Compound; Symmetry; System; Method; Remark; Result
Ru; No. 194; vacancy; PBEsol + dilute-defect thermodynamics with r2SCAN vibrations; the same calculation in r2SCAN missed its lab check on diffusion in compounds, but not in pure metals; base-10 logarithm of the equilibrium number of defects per lattice site at 400 °C -22.0
AuAl2; No. 225; missing Al atom; PBEsol + dilute-defect thermodynamics with r2SCAN vibrations; the same calculation in r2SCAN missed its lab check on diffusion in compounds; "log₁₀ of the thermal-equilibrium defect concentration per lattice site at 400 °C at exact stoichiometry -11.6; log10 c_eq (per lattice site) at 400 °C, Al-rich by 0.2 at.% -13.8; log10 c_eq (per lattice site) at 400 °C, Au-rich by 0.2 at.% -9.3"
LaSi2; No. 141; missing Si atom; r2SCAN + dilute-defect thermodynamics with r2SCAN vibrations; this method missed its lab check on diffusion in compounds; "log₁₀ of the thermal-equilibrium defect concentration per lattice site at 400 °C at exact stoichiometry -5.8; log10 c_eq (per lattice site) at 400 °C, La-rich by 0.2 at.% -2.2; log10 c_eq (per lattice site) at 400 °C, Si-rich by 0.2 at.% -7.6"
LuSi; Cmcm; Si vacancy; RPBE + dilute-defect thermodynamics with r2SCAN vibrations; the same calculation in r2SCAN missed its lab check on diffusion in compounds; "log₁₀ of the thermal-equilibrium defect concentration per lattice site at 400 °C at exact stoichiometry -13.2; log10 c_eq (per lattice site) at 400 °C, Lu-rich by 0.2 at.% -2.4; log10 c_eq (per lattice site) at 400 °C, Si-rich by 0.2 at.% -20.1"